Computed values

YLa2CsTe4(01-15) surface (R-3m, No. 166); r2SCAN+rVV10; work function 2.67 eV
Al5Re3Sm4(100) surface (P21/m, No. 11); r2SCAN; work function 3.01 eV